Simulation summary

compound	space group	functional	formation energy per atom [eV atom⁻¹]	measured
K₂LiPbBr₅	Cmc2₁, #36	r2SCAN+rVV10	-1.62	-
Rb₂BeHfSe₄	Fddd, #70	r2SCAN+rVV10	-1.35	-
TaPdGa	I4mm, #107	DFT (r2SCAN)	-0.41	-
RbEuPS₄	P2₁/m, #11	r2SCAN+rVV10	-1.37	-
CaC2	Immm	DFT (r2SCAN)	-0.14	CaC2 (I4/mmm): formation enthalpy -14.5 kcal/mol (298 K)
CsNaV₂Br₈	R3̄, #148	r2SCAN+U+rVV10	-1.29	-
Li₄Sc₃SbS₈	R3̄m, #166	DFT (r2SCAN)	-1.69	-
Ba₃Sr₁₂La	P4/mmm, #123	DFT (r2SCAN)	0.03	-
BaSn2VF8	P-1	r2SCAN+U	-2.97	-
C₁₀H₁₀O₂S₂	C2/c, #15	r2SCAN+rVV10	-0.11	-
Cu(VO)₂(PO₄)₂	P2₁/c, #14	r2SCAN+U	-2.28	-
K₃NpO₄(OH)₂·2H₂O	P2₁/c, #14	DFT (r2SCAN)	-1.77	-
La2Au3Zn6	P-62m	DFT (r2SCAN)	-0.49	-
Ba8RhPd3	C222	DFT (r2SCAN)	-0.39	-
Ag₇SbSe₆	R3, #146	DFT (r2SCAN)	-0.10	-
Fe₂Pd₃	I4/mmm, #139	DFT (r2SCAN)	-0.14	-